DFT results

We ran HSE on the sodium silver bromide NaAgBr<sub>2</sub> [R-3m] and found that its calculated least direct gap is 3.65 eV. We ran HSE on the strontium magnesium arsenide Sr<sub>2</sub>Mg<sub>7</sub>As<sub>6</sub> [P-3m1] and found that its calculated least direct gap is 2.04 eV.